Simulation summary

- Sr-Ru-Sn compound SrRuSn4 [I4/mcm, No. 140]: DFT-r2SCAN mean Bader basin volume (Sr) 21.3 Å³, mean Bader basin volume (Ru) 20.9 Å³, mean Bader basin volume (Sn) 29.6 Å³
- AgCu3S3 [R-3]: DFT-r2SCAN field gradient Vzz (Ag) -0.92 ×10²¹ V/m², field gradient's asymmetry (Ag) 0.00, field gradient Vzz (Cu) -1.47 ×10²¹ V/m², field gradient's asymmetry (Cu) 0.98, quadrupole coupling size (Cu) 7.82 MHz, highest NQR line (Cu) 4.49 MHz